Computed values

[PET-OMAD-S (machine-learned potential)] Pb2Zn3S2Se3 in R3m, #160 (remark: without LO-TO splitting): maximum zone-center phonon frequency (no LO-TO splitting) = 280 1/cm